gaseous NbF5(NMe3), name: pentafluoro(trimethylamine)niobium / ωB97M-V//ωB97X-D3(BJ) / N 2p character of the orbital vacated on vertical ionization 54 % / H 1s character of the orbital vacated on vertical ionization 20 % / C 2p character of the orbital vacated on vertical ionization 11 % / F 2p character of the orbital vacated on vertical ionization 5 % / Nb 4d character of the orbital vacated on vertical ionization 4 % / rms radius of the orbital vacated by ionization without geometry relaxation 1.8 angstrom